DFT results

Calculations on cubic Ta₆AlSn (space group Pm3̄, #200) with MACE-MPA-0 (machine-learned potential) yield an average volume per atom of 18.0 A^3/atom.